Ir_3 on clean NiSi(010) (space group Pnma, b shortest), lowest form found, including any reaction with the surface; r²SCAN+rVV10 (remark: this method missed its lab check; may include a change of the surface itself; it reacts with the surface, and a lower structure may well be missing; the thin slab distorts; the surface is metastable, as it has a lower form); −E_form per atom of the adsorbed cluster, relative to isolated adatoms (positive = stable): -0.18 eV
5-atom niobium cluster on the (111) surface of platinum, lowest form found, unreacted with the surface; PBEsol (remark: the same calculation in r2SCAN+rVV10 missed its lab check); −E_form per atom of the adsorbed cluster, relative to isolated adatoms (positive = stable): -0.31 eV; dissociation energy for loss of one atom as an isolated adatom: -0.29 eV; E_f/atom, referenced to the bulk metal: 0.38 eV; splitting energy into 3-atom + 2-atom adsorbed clusters: 0.34 eV